Simulation summary

Compound, Space group, Method, Remark, Formation enthalpy [eV/atom], measured
rhombohedral CdAl4As4Se, R3m, SCAN, doubtful: it includes the strain energy of another functional's geometry, -0.61, -
GaS, Fmm2, r2SCAN+rVV10, -, -0.83, GaS (P63/mmc): formation enthalpy = -194.1 kJ/mol (298 K)
rhombohedral VB3 (vanadium boride), R-3m, r²SCAN, -, -0.42, -
LaYPd2O5, Pm, GGA-PBEsol, -, -2.25, -
ZnCd2Al3Bi3Te3, Cm, AM05, doubtful: it includes the strain energy of another functional's geometry, -0.09, -
tetragonal YPt2Zn intermetallic, I4/mmm, r²SCAN, -, -0.92, -
Ta5C2Ge2Sn, R3m, PET-MAD-S 1.6 (machine-learned potential), -, 0.22, -
trigonal Zn3CdAs8 (zinc cadmium arsenide), P-3m1, r2SCAN+rVV10, doubtful: it includes the strain energy of another functional's geometry, 0.11, -
CaNiBN, P4/nmm, r²SCAN, -, -1.00, -
Zn3HfTi2N6, C2/m, HSE, -, -0.89, -
monoclinic Mg2SnGeN4, Pc, r²SCAN, doubtful: two programs disagree under PBEsol, -0.61, -
Hf2Cu3Ga, R-3m, GGA-PBEsol, -, -0.23, -
hexagonal KZnSb (potassium zinc antimonide), P63/mmc, rVV10, doubtful: it includes the strain energy of another functional's geometry, -0.42, -
rhombohedral As4Se3, R-3m, vdW-DF-cx, -, -0.09, -
orthorhombic Zn3HgS3Te, Pmm2, PBEsol+D3(BJ), doubtful: it includes the strain energy of another functional's geometry, -0.55, -
tetragonal YScIn2N4 (yttrium scandium indium nitride), P4mm, MS2, doubtful: it includes the strain energy of another functional's geometry, -0.84, -
ScCo2Sn, Fm-3m, RPA@PBEsol, doubtful: it includes the strain energy of another functional's geometry, -0.41, -
MgGa2SnO6, R3, MACE-MPA-0 (machine-learned potential), -, -2.10, -
Ti5SnIn2O2, I4/mmm, LDA, doubtful: it includes the strain energy of another functional's geometry, -1.16, -
monoclinic MgZnPb2Br8 (magnesium zinc lead bromide), C2/m, r2SCAN+D3(BJ), -, -1.34, -
orthorhombic Ta2HfW3 intermetallic, Cmmm, r²SCAN, -, 0.05, -
Ni7Ge, Fm-3m, RPA@PBEsol, doubtful: it includes the strain energy of another functional's geometry, -0.10, -
Ba2RuAlO6, Fm-3m, optB88-vdW, not the ground state, -2.76, -
NaSrIrH6, F-43m, r²SCAN, -, -0.65, -
hexagonal Ni2GaGe (nickel gallium germanide), P63/mmc, MACE-MPA-0 (machine-learned potential), -, -0.27, -
cubic MgTiRhAl intermetallic, F-43m, r²SCAN, -, -0.62, -
ScCoNiB2, I-4m2, r2SCAN+rVV10, -, -0.62, -
cubic LiInCu4 intermetallic, F-43m, LDA, doubtful: it includes the strain energy of another functional's geometry, -0.09, -
cubic ScAgZn2 intermetallic, Fm-3m, PET-OMat-S (machine-learned potential), -, -0.29, -
orthorhombic NbTa2Mo3 intermetallic, Amm2, LDA, -, -0.11, -
cubic Nb3AlC (niobium aluminum carbide), Pm-3m, HSE, -, -0.27, -
Bi3SbS4Te2, Cm, r2SCAN+D3(BJ), -, -0.39, -